## monoclinic HfO2 [P21/c], Br on O's site, charge +1, on the O site with 3 Hf at 2.04 to 2.14 Å
r2SCAN meta-GGA results
remark: such values missed their lab check, which had only other elements; the frozen core may make Hf's shifts 10 to 20% too large
initial-state Hf 4f binding-energy shift from the perfect crystal (mean over 2 atoms 2.5 Å from the defect's centre): 0.32 eV
initial-state Hf 4f binding-energy shift from the perfect crystal (one atom 2.7 Å from the defect's centre): 0.49 eV
initial-state Hf 4f binding-energy shift from the perfect crystal (one atom 3.1 Å from the defect's centre): 0.24 eV
initial-state Hf 4f binding-energy shift from the perfect crystal (one atom 3.3 Å from the defect's centre): 0.27 eV
initial-state Hf 4f binding-energy shift from the perfect crystal (one atom 3.4 Å from the defect's centre): 0.34 eV